Calculated properties

B1 La1 N1 Ni1 [P4/nmm]
functional: HSEsol
calculated band gap E<sub>g</sub>: 0.00 eV
lab value: band gap 0 eV (a metal, no gap)

strontium zinc arsenide SrZn<sub>2</sub>As<sub>2</sub> [P-3m1], lattice parameters set to SrZn<sub>2</sub>Sb<sub>2</sub> values
functional: DFT-PBEsol
calculated band gap E<sub>g</sub>: 0.00 eV